hydrogen outdiffusion at the rhodium (100) surface (θ_H = 10.4 nm⁻² (6 atoms/cell), least-bound atom, IS: lowest minimum at depth 2.15–4.3 Å, FS: lowest subsurface minimum at depth ≤ 2.15 Å, rest of the adlayer still adsorbed) was studied in rev-vdW-DF2 (remark: not checked against measurements; the saddle leads to a state with another adatom moved), where its overall classical barrier height (ZPE excluded) equals 0.45 eV, its shift in activation energy due to zero-point vibrations equals 0.08 eV and its rate prefactor ν at 300 °C equals 6.1e+12 s⁻¹.
The etch step (*P)2(*PH)GaCl → the surface without it + GaCl(g) (GaCl leaving; once the site has reacted with 1 HCl) on bare GaP(110) (1.25 nm² cell) was studied in RPBE//r²SCAN+rVV10 (remark: not checked against measurements; a spin crossing wasn't calculated; it's only for a move to another site; the saddle may be that of another motion), where its overall activation energy with desorption included, taken as the largest climb from any state to a later one equals 2.63 eV.